Calculated properties

HSE06 on r²SCAN geometries gives H interstitial at the As core of the vacancy-type Frank partial in cubic GaAs (gallium arsenide) (F4̄3m, #216) (b = 1/3⟨111⟩, line direction ⟨110⟩, stacking fault on (111), lowest-energy core structure found, one defect per 16.0 Å of dislocation line) (remark: not checked against measurements) a most stable charge state (at the core, Fermi level at mid-gap) of 1 e, a most stable charge state (in the bulk, Fermi level at mid-gap) of 1 e and a transition level above the bulk valence band (+1/-1, in the bulk) of 0.92 eV.
HSE06 on r²SCAN geometries predicts that interstitial Ir in a-Si:H with 10 at.% H (Fermi energy at midgap) (remark: not checked against measurements; a learned potential made the glass; no lower charge was tried; an electronic state is unsure) has a most stable charge state of 0.00 e.
HSE06 on r²SCAN geometries predicts that substitutional Ge on the Si site at the 90° Shockley partial dislocation in cubic Si (Fd3̄m, #227) (Burgers vector 1/6⟨112⟩, line along ⟨110⟩, glide plane (111), core structure: glide set, with the single-period reconstruction, one defect per 15.4 Å of line) (remark: not checked against measurements) has a most stable charge state (at the core, Fermi level at mid-gap) of 0.00 e and a most stable charge state (in the bulk, Fermi level at mid-gap) of 0.00 e.
PBEsol on r²SCAN geometries gives an extra La atom in amorphous SiO2 of ordinary density, built by bond switching (Fermi level at mid-gap) (remark: not checked against measurements; the glass is a bond-switching model) a most stable charge state of 1 e.